Formula, System, Functional, Remark, ¹⁷O quadrupolar coupling constant C_Q [MHz]
low-density amorphous InGaZnO4 (5.53 g/cm³), "O atom (bonded to 2 In, 1 Ga and 1 Zn; 3.47 Å from the defect) at an O vacancy holding one H (charge -1; as H on metal; the missing O was bonded to 2 In and 1 Zn; nearest metals Zn at 1.7 Å, In at 1.7 Å, In at 2.3 Å, Zn at 3.2 Å and In at 3.3 Å)", HSE06 on r2SCAN geometries, "such values missed their lab check; a learned potential made the glass; metals trap two of the electrons, and in HSE06 such forms are almost never as stable as charge +1", -3.19